DFT results

Task: estimate the r²SCAN result for Ba₂SrSn₃O₉ (P-3m1, trigonal) (remark: doubtful: it includes the strain energy of another functional's geometry).
Answer: ΔE_f -2.50 eV per atom

Q: What does GGA-PBE give for a (110)-oriented surface of Ba₂ZnMoO₆ (Fm-3m, cubic) (5.8 Å thick)?
A: The CBM depth below vacuum is 3.16 eV.